Simulation summary

Ti5Al in Cmmm / r2SCAN / density of states within about 0.2 eV of the Fermi energy 1.183 states/eV per atom
monoclinic Co3K2CsSe6 in C2/m, #12 / PBEsol+U / mh* (harmonic average over directions) 0.428 m_e / ΔH_mix relative to KCoSe2 (R-3m) and CsCoSe2 (R-3m) 8.635 meV atom⁻¹
monoclinic VCuCdO4 in Cm, #8 / r2SCAN (remark: without LO-TO splitting) / highest optical phonon frequency at Γ 766 1/cm
monoclinic HgCd2MgS2Se2 in Pm, #6 / PBEsol (remark: doubtful) / direction-averaged optical dielectric constant 7.254 / long-wavelength refractive index n∞ averaged over polarisation directions 2.693
trigonal Ce2O2Te in P-3m1, #164 / LDA (VWN) / magnetic moment per atom 0.4 μB/atom
NiAl3 in Cmcm / r2SCAN+SOC / cell volume per atom 14 Å3/atom
trigonal Re4S3Se5 in P3m1, #156, keeping the W4S3Se5 lattice / PBEsol+SOC / magnetic moment per atom 0.0 μB/atom
rhombohedral Cd2Pb2SSe3 in R3m, #160 / PBEsol / cell volume per atom 24 Å3/atom
orthorhombic WDyO4 in Cmmm, #65 / r2SCAN / largest atomic spin magnetic moment 4.838 μB
monoclinic Zr3S4Se2 in C2/m, #12, keeping the Sn3S4Se2 lattice / HSE06+D3(BJ) / calculated bandgap 1.3 eV
FePt2Ni in P4/mmm, -0.75% uniaxial strain along [001] / r2SCAN / cell volume per atom 13 Å3/atom
kesterite CdCu2GeS4 / r2SCAN / effective mass of electrons 0.14 m_e
orthorhombic SnZr2GeO8 in Cmmm, #65 / HSE06 / calculated minimum direct band gap 3.466 eV
HfPtPdAg in I-4m2 / PET-OMAD-S (machine-learned potential) / bulk modulus 183 GPa
orthorhombic ZnGeO3 in Amm2, #38 / PBE0+SOC / frequency of the lowest Γ-point optical mode (negative values denote imaginary frequencies) 66.64 1/cm
rhombohedral BiSrCaAsO6 in R3, #146 / SCAN (remark: doubtful: it includes the strain energy of another functional's geometry) / ΔEf -2.2 eV/atom
Mg4ZnS2Te3 in Imm2 / HSE06 / calculated bandgap 2.6 eV
laitakarite (Bi4Se3), -4.5% uniaxial strain parallel to [1-100] / MACE-MPA-0+D3(BJ) (machine-learned potential) / elastic strain energy 5.777 meV atom⁻¹ / σ_uniaxial (tensile > 0) -1.227 GPa
orthorhombic GaBNSb in Pmc21, #26 / PBEsol / ΔEf 0.0 eV/atom
rhombohedral Al3In2As4P in R3m, #160 / r2SCAN / frequency of the lowest Γ-point optical mode (negative values denote imaginary frequencies) 37.92 1/cm / κl,avg (300 K) 22.17 W m⁻¹ K⁻¹ / lattice thermal conductivity κ⊥ (normal to c) at 300 K 26.55 W m⁻¹ K⁻¹ / phonon thermal conductivity along the c-axis at 300 K 13.41 W m⁻¹ K⁻¹ / average lattice thermal conductivity of the isotopically pure crystal at 300 K 22.20 W m⁻¹ K⁻¹
LaYTl2Te3S in Pm / PBEsol (remark: doubtful) / effective mass of electrons 0.66 m_e
tetragonal GaAuNi2 in P4/mmm, #123 / rSCAN / cell volume per atom 13 Å3/atom
monoclinic AlGaSSe2 in Cc, #9, biaxially strained by -4.5% in the (001) plane, cell otherwise fixed / r2SCAN+rVV10 / calculated bandgap 2.7 eV
SrCuSn3 in I4mm, on the lattice of SrCuGe3 / PBEsol / ab-plane electron-phonon resistivity at 300 K 9.647 μΩ cm / ρc (phonon-limited, 300 K) 43.33 μΩ cm / λep 0.280 / electron mean free path at 300 K 16.85 nm
PdAgC2 in P63/mmc / PBEsol / C33 450.0 GPa / C44 28.17 GPa / VRH Poisson's ratio 0.398 / vL (polycrystal) 5.190 km/s / aggregate shear-wave velocity VS 2.141 km/s / elastic-constant Debye temperature TD 312.4 K
CaMg2Pt2 in I4/mmm, on the lattice of CaMg2Au2 / vdW-DF2 / calculated bandgap 0.0 eV
In3GaAlN5 in R3m, +3% biaxial strain in the (10-10) plane / B3LYP / calculated bandgap 1.2 eV
tetragonal GaSc2N3 in I4/mmm, #139, 3 GPa / r2SCAN / cell volume per atom 11 Å3/atom
trigonal GaSnAgF6 in P3, #143, under biaxial strain of -3% in the (0001) plane / HSE06 / calculated bandgap 5.0 eV
orthorhombic Ti2PbBaO6 in Pmm2, #25 / HSE06 / calculated minimum direct band gap 3.606 eV
LiTaO2 in P63/mmc / r2SCAN+D3(BJ) (remark: without LO-TO splitting) / highest optical phonon frequency at Γ 705 1/cm
cubic Rh7Ti in Fm-3m, #225 / LDA / density of states within about 0.2 eV of the Fermi energy 0.834 states/eV per atom